First-principles data

Task: estimate the DFT (r2SCAN) result for monoclinic MoK2I4O14 in C2/c.
Answer: quadrupole coupling size (Mo) 3.33 MHz and highest NQR line (Mo) 0.939 MHz

Task: estimate the DFT (r2SCAN) result for cubic yttrium sulfide Y7S8 in Fm-3m.
Answer: mean Bader charge (Y) 1.81 e and mean Bader charge (S) -1.59 e

Q: What does DFT (r2SCAN) give for tetragonal MgCoZn2 intermetallic in I4/mmm?
A: The mean interband ε2 from 800 to 2500 nm is 22.

Task: estimate the DFT (r2SCAN) result for TiRh5Al4 in P4/mmm.
Answer: mean Bader charge (Ti) 1.47 e, mean Bader charge (Rh) -1.96 e and mean Bader charge (Al) 2.08 e